{"formula": "Co", "sg": "No. 194", "case": "randomly distributed P_Co substitutional defects, 12.0 for every 100 sites of the host lattice, starting from ferromagnetic order", "xc": "GGA-PBEsol", "RMS atomic displacement from lattice sites [angstrom]": 0.19, "largest principal strain against the perfect crystal at equal volume (in any cell, uncertain by up to 2 points) [%]": 1.0}
{"formula": "MoSi2", "sg": "I4/mmm", "case": "randomly placed interstitial O atoms, 3.2 per 100 lattice sites", "xc": "GGA-PBEsol", "RMS atomic displacement from lattice sites [angstrom]": 0.10, "largest principal strain against the perfect crystal at equal volume (in any cell, uncertain by up to 2 points) [%]": 0.8, "average number of silicon atoms coordinating an interstitial": 2.1, "average number of molybdenum atoms coordinating an interstitial": 1.9}
{"formula": "TiSi2", "sg": "Cmcm", "case": "randomly placed Ti vacancies, 6.1 per 100 lattice sites, or 18% of the Ti sites", "xc": "GGA-PBEsol", "RMS atomic displacement from lattice sites [angstrom]": 0.12, "largest principal strain against the perfect crystal at equal volume (in any cell, uncertain by up to 2 points) [%]": 0.9}
{"formula": "TaN", "sg": "P-6m2", "case": "randomly placed Al atoms on Ta sites, 11.8 per 100 lattice sites, or 24% of the Ta sites", "xc": "GGA-PBEsol", "RMS atomic displacement from lattice sites [angstrom]": 0.12, "largest principal strain against the perfect crystal at equal volume (in any cell, uncertain by up to 2 points) [%]": 1.0}